Simulation summary

formula & space group & case & theory & remark & result \\
\hline
Ge3Si3C2 & P3m1 & neutral Ge vacancy (next to 1 C), 32-atom cell, from the pure elements & LDA & doubtful: it includes the strain energy of another functional's geometry & ΔE$_{f}$ -0.16 eV \\
Hf$_{2}$Zr$_{3}$TaN$_{6}$ & P3m1 & - & LAK & doubtful: it includes the strain energy of another functional's geometry & formation energy from the elements -1.67 eV per atom \\